polar orthorhombic (Pca21) Hf0.5Zr0.5O2 with N on 9.38% of the anion sites and compensating vacancies on 4.69% of the O sites, stress-free, one quasi-random Hf16Zr16O55N6 cell; HSE (remark: not checked against measurements; the polar phase is strongly distorted; a more distorted form of the stress-free polar phase is lower); calculated bandgap (counting any defect levels): 4.5 eV
anatase TiO2 with 1 Ti replaced by Hf in a supercell of 16 formula units, fully optimized at 0 GPa, P-4m2 space group; DD-PBE0 on r2SCAN+rVV10 geometries (remark: not checked against measurements); calculated bandgap: 3.5 eV
antipolar o-ZrO2 (Pbca) with 3.12% Sr cation substitution compensated by 1.56% vacancies on the O sublattice, coherent with the (111) plane of the polar phase at +3% biaxial strain, in its own most stable orientation, one SQS supercell (Zr31SrO63); r2SCAN+rVV10 (remark: not checked against measurements); calculated bandgap (counting any defect levels): 4.1 eV
non-polar orthorhombic (Pbcn) Hf0.5Zr0.5O2 with Al on 12.5% of the cation sites and Ta on 12.5% of the cation sites, stress-free, one quasi-random Hf12Zr12Al4Ta4O64 cell; HSE06 on r2SCAN+rVV10 geometries (remark: not checked against measurements); calculated bandgap (counting any defect levels): 5.4 eV
centrosymmetric orthorhombic (Pbcn) Hf0.5Zr0.5O2 with In dopants on 3.12% and Ta dopants on 3.12% of the metal sites, zero external stress, random alloy modelled by one Hf15Zr15InTaO64 SQS; HSE06 on r2SCAN+rVV10 geometries (remark: not checked against measurements); calculated bandgap (counting any defect levels): 5.9 eV
SrTiO3 (perovskite, 4 f.u.) with 1 Ga-for-Ti and 1 Ta-for-Ti substitutions, most stable of the configurations tested, unstressed, P4 space group; DD-PBE0 on r2SCAN+rVV10 geometries (remark: not checked against measurements); calculated bandgap: 3.6 eV
Mg-Ti co-doped wurtzite Al0.75Sc0.25N with 8.33% Mg and 8.33% Ti on the cation sites, zero external stress, random alloy modelled by one Al28Sc12Ti4Mg4N48 SQS; r²SCAN (remark: the same calculation in HSE06 missed its lab check); calculated bandgap (counting any defect levels): 2.2 eV
1T-SnSe2 bilayer in the AA (AbC AbC) configuration, stacking order: bottom → top, anions: uppercase; rev-vdW-DF2 (remark: not checked against measurements); calculated bandgap: 0.5 eV
yttrium-doped HfO2, monoclinic P21/c polymorph, 6.25% cation-site substitution, 1.56% of O sites vacant as compensation, coherent with the (111) plane of the polar phase at +2% biaxial strain, in its own most stable orientation, one SQS supercell (Hf30Y2O63); HSE06 on r2SCAN+rVV10 geometries (remark: not checked against measurements); calculated bandgap (counting any defect levels): 5.1 eV
Ruddlesden–Popper Sr3Sn2O7 in Cmc21, No. 36; DD-PBE0 on r2SCAN+rVV10 geometries; calculated bandgap: 4.9 eV
TiO2 in the rutile structure, P42/mnm film, (001) orientation, in-plane lattice interpolated 25% from unstrained toward RuO2; DD-PBE0 on r2SCAN+rVV10 geometries (remark: not checked against measurements); calculated bandgap: 3.0 eV
Hf0.5Zr0.5O2:Al (Pca2₁, 6.25% cation-site substitution, 1.56% of O sites vacant for charge balance), zero external stress, random alloy modelled by one Hf15Zr15Al2O63 SQS; HSE06 on r2SCAN+rVV10 geometries (remark: not checked against measurements); calculated bandgap (counting any defect levels): 5.2 eV
polar orthorhombic (Pca21) ZrO2 with Al on 6.25% of the cation sites and compensating vacancies on 1.56% of the O sites, (001) film at 0% biaxial strain, one quasi-random Zr30Al2O63 cell; r2SCAN+rVV10 (remark: not checked against measurements); calculated bandgap (counting any defect levels): 4.0 eV
3-monolayer-thick MoS2 film stacked AbA/BcB/CbC from bottom to top, stacking order: bottom → top, anions: uppercase; r2SCAN+rVV10 (remark: not checked against measurements); calculated bandgap: 1.2 eV
tetragonal (P42/nmc) ZrO2, clamped to the polar phase's (111) plane at +1% biaxial strain, in its own lowest orientation; HSE06 on r2SCAN+rVV10 geometries (remark: not checked against measurements); calculated bandgap: 5.7 eV
P42/nmc tetragonal modification of Hf0.5Zr0.5O2, coherent with the (011) plane of the polar phase at +1% biaxial strain, in its own most stable orientation, one SQS supercell (Hf16Zr16O64); HSE06 on r2SCAN+rVV10 geometries (remark: not checked against measurements); calculated bandgap: 6.0 eV
Y/Ta-codoped Hf0.5Zr0.5O2 in the antipolar Pbca phase, 12.5 cation% Y and 12.5 cation% Ta, zero external stress, random alloy modelled by one Hf12Zr12Y4Ta4O64 SQS; HSE06 on r2SCAN+rVV10 geometries (remark: not checked against measurements); calculated bandgap (counting any defect levels): 5.1 eV
wurtzite AlN with Zn on 6.25% of the cation sites and W on 2.08% of the cation sites, stress-free, one quasi-random Al44Zn3WN48 cell, lowest unconstrained path found for polarization reversal in 48 formula units; HSE06 on r2SCAN+rVV10 geometries; calculated bandgap (at the transition state): 2.9 eV
ZnO (wurtzite, [V_O] = 2.08% of O sites, uncompensated), variable-cell relaxation to zero stress, Zn48O47 supercell; HSE (remark: this method missed its lab check); calculated bandgap (counting any defect levels): 2.2 eV
tetragonal (P42/nmc) ZrO2 with Ga on 12.5% of the cation sites and Ta on 12.5% of the cation sites, stress-free, one quasi-random Zr24Ga4Ta4O64 cell; HSE06 on r2SCAN+rVV10 geometries (remark: not checked against measurements); calculated bandgap (counting any defect levels): 5.3 eV
bulk ferroelectric Hf0.5Zr0.5O2 (Pca2_1), ordered alloy, at -2% biaxial strain in its (001) plane; HSE06 on r2SCAN+rVV10 geometries (remark: not checked against measurements); calculated bandgap: 5.8 eV
monoclinic polymorph of HfO2 (space group P21/c), in-plane cell vectors of the polar phase's (101) plane scaled by 0% biaxial strain, own orientation of lowest energy; HSE06 on r2SCAN+rVV10 geometries (remark: not checked against measurements; the monoclinic phase is strongly distorted); calculated bandgap: 6.4 eV
Sr2HfO4 in P42/ncm, No. 138; r2SCAN+rVV10 (remark: this method missed its lab check); calculated bandgap: 4.4 eV
rutile-structured TiO2 with 2 lanthanum substituted for titanium and 1 missing oxygen atom per 8 formula units, most stable candidate in the search, 0% biaxially strained (110) layer with P1 symmetry; GGA-PBEsol (remark: not checked against measurements; the rutile cell is partly reconstructed; for one orientation of the dopants); calculated bandgap: 2.6 eV